Calculated properties

r²SCAN+D3(BJ) run on MgCdSSe in Pmc2_1, bismuth on the sulfur site, 1 out of 8 finished: net μ_spin per cell = 1 μ_B, max. atomic spin moment ms = 0.334 μ_B
DFT (r2SCAN) run on CsKS in Pnma finished: unit cell dimension a = 8.626 Å, lattice parameter b = 5.179 Å, c lattice constant = 9.419 Å, D_calc = 3.221 g/cc, average distance from each atom to its closest neighbor = 3.288 Å, Cs–neighbour distance averaged over the 13 closest atoms = 3.870 Å
mBEEF run on ScZr2Zn3 in P4/mmm finished: density of states N(E) averaged over approximately EF ± 0.4 eV = 0.720 states/eV per atom
r²SCAN+rVV10 run on CsCrTe2 in R-3m, neutral Te vacancy, 28-atom cell, from the pure elements (remark: doubtful: it includes the strain energy of another functional's geometry) finished: formation enthalpy = 2.4 eV
PET-OMat-S (machine-learned potential) run on 1T-titanium ditelluride, isolated sheet, thickness 1 layer (remark: doubtful: it includes the strain energy of another functional's geometry) finished: formation energy = -0.7 eV atom⁻¹
hybrid DFT (HSE06) run on MnPtCu2 in I4/mmm, (100) surface plane, 5.5 Å thick film finished: density of states N(E) averaged over approximately EF ± 0.2 eV = 0.335 states/eV per atom, spin polarization near the Fermi level = -11.78 %, max. atomic spin moment ms = 4.548 μ_B
r²SCAN+rVV10 run on LaFeCoB2 in I-4m2, neutral antisite iron on the cobalt sublattice, 25-atom simulation cell finished: density of states N(E) averaged over approximately EF ± 0.4 eV = 0.663 states/eV per atom
DFT (r2SCAN) run on Nb6Mn5Ru in Immm, (001) surface plane, 12.9 Å thick film finished: E_vac − EF = 4.4 eV
DFT (r2SCAN) run on YRhAl4Ge2 in R-3m, (11-20) surface plane, 4.1 Å thick film finished: average distance from each atom to its closest neighbor = 2.489 Å, geometric slab thickness excluding atomic radii = 2.508 Å, minimum interatomic distance = 2.365 Å
hybrid DFT (HSE06) run on VFeGa, thin film exposing the (110) face, thickness t ≈ 10 Å finished: density of states N(E) averaged over approximately EF ± 0.2 eV = 0.504 states/eV per atom
DFT (r2SCAN) run on La2GeMoO8 in I-4, neutral O vacancy (next to 1 Mo), 24-atom cell, from the pure elements finished: formation enthalpy = 5.2 eV
HSE12s run on PbTi2O5 in Pmmn finished: calculated minimum direct band gap = 4.438 eV